DFT results

Compound, Space group, System, Functional, Remark, Result
polar o-phase (Pca21) HfO2 (001) film with 2 layers of metal ions and vacuum on both sides, -, "polar axis c, with 1 × (OH⁻ added on the positive face and H⁺ added on the negative face) per 26 Å² cell", LDA on r²SCAN+rVV10 geometries, not checked against measurements, "surface energy (mean of both faces, relative to the crystal and free H2O at 0 K) 1.25 J/m2; energy relative to the bulk monoclinic (P21/c) phase and free H2O at 0 K 1074.1 meV per cation; energy of the crystal that it was cut from relative to the bulk monoclinic (P21/c) phase 48.6 meV per cation"
"Ge(100)-(2×1), with one H on each dimer atom", -, "etch step (*Ge)GeF3 + HCl(g) → *GeH + GeClF3(g) (HCl breaking the last Ge-Ge back bond; once the site has reacted with 2 HF), 1.28 nm² cell", r²SCAN+rVV10, this method missed its lab check on barriers; a better way to the gas may need less; other bonds change too, "overall barrier (largest rise from any state to a later one, desorption included) 1.76 eV"
non-crystalline SiO2 with 4.1 surface OH groups per square nanometer, -, "(cyclopentadienyl)trimethoxohafnium adsorbed on a full inhibitor layer of acetic acid (bound by AcOH + OH* → C2H3O2* + H2O; 3.4 per nm²), less one molecule per cell,, 1.45 nm² cell", rev-vdW-DF2//r²SCAN+rVV10, not checked against measurements; one patch of a glass that a learned potential made; the slab has a lower form, molecular adsorption energy (negative if bound) -0.90 eV
zinc-blende GaP, F-43m, "point defect V_{Ga}, charge -2, spin 1/2, about C3v symmetry, nucleus: P with 3 Ga at 2.32 to 2.34 Å, 3.64 Å from the atom with the most spin, mean of 3 alike", hybrid DFT (HSE06), -, net spin on the atom (in its Voronoi cell) 0.032 electrons; net s spin on the atom (in its PAW sphere) 0.003 electrons; net p spin on the atom (in its PAW sphere) 0.016 electrons; net d spin on the atom (in its PAW sphere) 0.001 electrons
Heusler ScNi2Sn, Fm-3m, r2SCAN structure, HSE06 + Boltzmann transport with a constant mean free path, the same calculation in r2SCAN missed its lab check, apparent carrier density from the size of the mean Hall coefficient at 295 K 1.76 ×10²² cm⁻³; Hall mobility at 295 K per nm of mean free path 2.75 cm²/(V s)
nitrogen–niobium neutral-atom pair in isolation, -, lowest electronic state found, scalar-relativistic r²SCAN, -, highest occupied orbital energy (1 Å apart) -2.08 eV; highest occupied orbital energy (1.1 Å apart) -3.43 eV; highest occupied orbital energy (1.2 Å apart) -3.71 eV; highest occupied orbital energy (1.3 Å apart) -3.99 eV; highest occupied orbital energy (1.4 Å apart) -4.26 eV; highest occupied orbital energy (1.5 Å apart) -4.51 eV
charge-compensated Mg-doped tetragonal Hf0.5Zr0.5O2 (P42/nmc) with Mg on 3.12% of cation sites and vacancies on 1.56% of O sites, -, "clamped to the polar phase's (111) plane at +2% biaxial strain, in its own lowest orientation, one quasi-random Zr16Hf15MgO63 cell", HSE06 on r²SCAN+rVV10 geometries, "the same calculation in r2SCAN+rVV10 missed its lab check; the tetragonal cell is distorted, and is tetragonal only on average", energy relative to the polar Pca21 film 14.6 meV per formula unit
NH2N/W(110) adsorption system, -, -, rev-vdW-DF2, this method missed its lab check, formation energy (against NH3(g) and H2(g)) -0.48 eV